Simulation summary

| Compound | Symmetry | Case | Method | Remark | E_surf [J/m²] |
|---|---|---|---|---|---|
| Ga2S2Te | I41md | (100) surface, 14.5 Å film | PBE+D3(BJ) | doubtful: it includes the strain energy of another functional's geometry | 0.61 |
| B3 zinc oxide(110) surface | - | d_slab = 8.2 Å | PET-OMat-S+D3(BJ) (machine-learned potential) | - | 1.23 |